1. HgIn (space group R-3m), -2.25% biaxial strain in the (0001) plane, other dimensions held: PBE (remark: doubtful) strain-induced change in total energy 5.227 meV per atom
2. AgMo7 (space group C2/m, No. 12): PBE density of states within about 0.2 eV of the Fermi energy 0.678 states/eV per atom
3. CdS (space group P63mc, No. 186), uniaxially strained by +1.5% along [0001], zero transverse strain: HSE06@PBE calculated electronic band gap 2.0 eV; vs measured: unstrained CdS (zincblende, F-43m): band gap = 2.4 eV (300 K, direct)
4. Ge3Si2Sn (space group P3m1, No. 156), +2% (0001) biaxial strain: PBE volume per atom 26 Å³/atom